{"compound": "gaseous SiMe2(OH)", "system": "name: hydroxodimethylsilicon", "method": "B2GP-PLYP-D3(BJ)//ωB97X-D3(BJ)", "remark": "not checked against measurements", "IP_vert [eV]": 7.34, "adiabatic ionization energy (AIE) [eV]": 6.12, "VEA [eV]": 0.24, "EA (adiabatic) [eV]": 0.84, "vertical detachment energy of the anion [eV]": 1.42}